Simulation summary

Task: estimate the PBEsol result for hexagonal ordered Ba0.25Ca0.75Se (P63/mmc, no. 194).
Answer: hole effective mass (harmonic mean over directions) 0.394 m_0, G_VRH 29.79 GPa, Young's modulus (Voigt–Reuss–Hill average) 74.08 GPa, elastic constant C11 80.95 GPa and elastic constant C12 29.35 GPa